{"compound": "polar orthorhombic hafnium(IV) oxide", "space_group": "Pca2_1, #29", "system": "pair made of an yttrium-on-hafnium substitution and an yttrium-on-hafnium substitution, charge -1, spin 1/2, about C1 symmetry, nucleus: Hf with 7 O at 2.05 to 2.21 Å, 2.15 Å from the atom with the most spin", "method": "PBEsol on HSE06 geometries", "remark": "this charge is never the stable one; the electron may be partly the host's own", "site spin magnetisation (Voronoi-cell integration) [electrons]": -0.011}
{"compound": "4H-SiC", "space_group": "P63mc", "system": "O on C's site next to Ti on Si's site, 4H polytype, charge -1, spin 1/2, on the hexagonal site of C and the quasi-cubic site of Si, about Cs symmetry, nucleus: C with 3 Si at 1.84 to 1.85 Å and 1 Ti at 2.07 Å, 2.07 Å from the atom with the most spin, mean of 2 alike", "method": "r2SCAN on HSE06 geometries", "site spin magnetisation (Voronoi-cell integration) [electrons]": 0.015}
{"compound": "beta-Ga2O3", "space_group": "C2/m", "system": "Li on Ga's site next to Si on Ga's site, charge 0, spin 1/2, on the Ga site with 4 O at a mean 1.84 Å and the Ga site with 4 O at a mean 1.84 Å, about C1 symmetry, nucleus: Si with 4 O at 1.60 to 1.67 Å, part of the defect, 4.64 Å from the atom with the most spin", "method": "HSE", "site spin magnetisation (Voronoi-cell integration) [electrons]": 0.000}
{"compound": "ZB gallium monoarsenide", "system": "pair made of an arsenic vacancy and a zinc-on-gallium substitution, charge +1, spin 1/2, about Cs symmetry, nucleus: Ga with 3 As at 2.45 to 2.46 Å, with the most spin", "method": "HSE", "remark": "this charge is never the stable one", "site spin magnetisation (Voronoi-cell integration) [electrons]": 0.405, "atomic s spin population ρ_s (PAW sphere) [electrons]": 0.056, "integrated p spin density inside the atomic PAW sphere [electrons]": 0.173, "d-projected spin magnetization within the atom's PAW sphere [electrons]": 0.001}
{"compound": "monoclinic zirconium(IV) oxide", "space_group": "P2_1/c, #14", "system": "pair made of a fluorine interstitial defect and a niobium-on-zirconium substitution, charge +1, spin 1/2, about C1 symmetry, nucleus: F with 2 O at 2.11 to 2.36 Å and 3 Zr at 2.25 to 2.44 Å, part of the defect, 2.11 Å from the atom with the most spin", "method": "r2SCAN on HSE06 geometries", "remark": "a lower, rearranged state exists", "site spin magnetisation (Voronoi-cell integration) [electrons]": 0.093}
{"compound": "beta-trisilicon tetranitride", "system": "pair made of a hafnium-on-silicon substitution and a hafnium-on-silicon substitution, charge -1, spin 1/2, about C1 symmetry, nucleus: Si with 4 N at 1.64 to 1.74 Å, 3.1 Å from the atom with the most spin", "method": "r2SCAN on HSE06 geometries", "site spin magnetisation (Voronoi-cell integration) [electrons]": 0.015}
{"compound": "A-type lanthanum sesquioxide", "system": "yttrium-on-lanthanum substitution, charge -1, spin 1/2, about Cs symmetry, nucleus: La with 7 O at 2.32 to 2.75 Å, 3.87 Å from the atom with the most spin", "method": "DD-PBE0 on HSE06 geometries", "remark": "the defect's images may have set the spin's place", "site spin magnetisation (Voronoi-cell integration) [electrons]": 0.006}
{"compound": "c-elemental silicon", "system": "pair made of tin at a substitutional site and sulfur at a substitutional site, charge +1, spin 1/2, about C3v symmetry, nucleus: Si with 4 Si at 2.35 to 2.36 Å, 8.12 Å from the atom with the most spin, mean of 3 alike", "method": "HSE", "remark": "probably depends on the cell's size", "site spin magnetisation (Voronoi-cell integration) [electrons]": 0.004, "atomic s spin population ρ_s (PAW sphere) [electrons]": 0.001, "integrated p spin density inside the atomic PAW sphere [electrons]": 0.001}
{"compound": "cassiterite (tin(IV) oxide)", "system": "bismuth-on-tin substitution, charge 0, spin 1/2, about D2h symmetry, nucleus: Sn with 6 O at 2.04 to 2.07 Å, 3.76 Å from the atom with the most spin, mean of 4 alike", "method": "HSE", "site spin magnetisation (Voronoi-cell integration) [electrons]": 0.003, "atomic s spin population ρ_s (PAW sphere) [electrons]": 0.002, "d-projected spin magnetization within the atom's PAW sphere [electrons]": 0.001, "N_f↑ − N_f↓ in the atom's PAW sphere [electrons]": 0.001}
{"compound": "sinoite (disilicon dinitride oxide)", "system": "chromium-on-silicon substitution, charge -1, spin 3/2, about C1 symmetry, nucleus: Si with 1 O at 1.63 Å and 3 N at 1.67 to 1.74 Å, 3.06 Å from the atom with the most spin", "method": "DD-PBE0 on HSE06 geometries", "site spin magnetisation (Voronoi-cell integration) [electrons]": 0.007}
{"compound": "diamond-cubic Ge", "space_group": "Fd-3m", "system": "interstitial H, at the measured lattice, charge 0, spin 1/2, about D3d symmetry, nucleus: Ge with 4 Ge at 2.45 Å, 6.95 Å from the atom with the most spin, mean of 6 alike", "method": "PBEsol on HSE06 geometries", "remark": "this charge is never the stable one; probably depends on the cell's size", "site spin magnetisation (Voronoi-cell integration) [electrons]": 0.004}
{"compound": "zinc-blende Si0.5Ge0.5", "system": "iridium-on-silicon substitution, an ordered alloy, charge 0, spin 1/2, about C3v symmetry, nucleus: Si with 4 Ge at 2.39 to 2.40 Å, 4.03 Å from the atom with the most spin, mean of 3 alike", "method": "r2SCAN on HSE06 geometries", "site spin magnetisation (Voronoi-cell integration) [electrons]": 0.047}